Formula	Space group	Method	L* (CIELAB colour)	CIELAB red-green coordinate a*	b*	CIELAB chroma
barium lanthanum sulfide BaLaS₂	P6₃/mmc, No. 194	r²SCAN+rVV10	37	1	2	2
ZrSbSe	Immm, No. 71	r2SCAN	73	2	1	2
MnNiRhSn	I-4m2	r2SCAN	73	-4	5	6
V-Ir compound V₇Ir	I4/mmm, No. 139	r2SCAN	82	0.00	6	6
Sr-Ga-Al compound Sr₂GaAl₂	C2/m, No. 12	r2SCAN	73	4	1	4
barium zinc germanide Ba₂Zn₃Ge	Fmmm, No. 69	r2SCAN	74	6	10	12
Sr₂Y₄Sb₃N₂	I4/mmm, No. 139	r²SCAN+rVV10	61	2	-5	5
sillenite-type Bi₁₂GaO₂₀	-	r2SCAN	49	-1	-5	5
Pt-Cu-Sn compound Pt₉CuSn₂	P4/mmm, No. 123	r2SCAN	84	0.00	6	6
Pd6AuAl2	C2/m	r2SCAN	82	-1	4	4
calcium rhodium phosphide CaRh₂P₂	I4/mmm, No. 139	r2SCAN	75	2	7	7
IrBi2	P21/c	r²SCAN+rVV10	78	0.00	-2	2
Sc-Ru-Rh-Ga compound Sc₃Ru₂RhGa₃	P6̄2m, No. 189	r2SCAN	75	1	-2	2
yttrium nickel telluride Y₆Ni₂Te	Immm, No. 71	r2SCAN	74	1	0.00	1
Ti-Nb-Pt compound Ti₆Nb₅Pt	Immm, No. 71	r2SCAN	81	1	4	4
Y-Sc-Cu compound Y₂ScCu	Pnma, No. 62	r2SCAN	79	-1	4	4
Ti4Cu3Au	P4mm	r2SCAN	83	-5	11	12
Y-Pd-Cu-Al compound Y₃PdCu₂Al₃	P6̄2m, No. 189	r2SCAN	75	0.00	1	1
calcium magnesium copper germanide CaMg₂Cu₂Ge₂	R3̄m, No. 166	r2SCAN	73	2	-8	8
Pd-Pt-Ga compound Pd₄Pt₃Ga	C2/m, No. 12	r2SCAN	84	1	3	3
Sr-Ni-Ir-Al compound SrNiIrAl₅	Imm2, No. 44	r2SCAN	78	2	6	7
PuPd2Si2	I4/mmm	r2SCAN	76	-1	9	9
V₄Sn₂CN	P3̄m1, No. 164	r2SCAN	75	0.00	3	3
L12 Pt3Ag	Pm-3m	r2SCAN	87	2	2	2
Rh-Au-Sn compound Rh₂AuSn₄	R3̄m, No. 166	r2SCAN	77	2	-3	4
chromium arsenide Cr₂As	P4/nmm, No. 129	r2SCAN	72	-3	1	4
strontium calcium gold silicide SrCaAuSi₃	Fmmm, No. 69	r2SCAN	71	-3	-3	4
Ni-Sn compound NiSn₂	P1̄, No. 2	r2SCAN	82	4	3	5
Fe7Co	Immm	r2SCAN	77	1	2	2
Ba-Cu-Bi compound BaCuBi	P6̄m2, No. 187	r²SCAN+rVV10	72	8	11	13
Sr-Ag-Ga-Al compound Sr₂Ag₆GaAl	C2/m, No. 12	r2SCAN	86	-2	2	2
La3Ir3Ga8	Immm	r2SCAN	79	0.00	5	5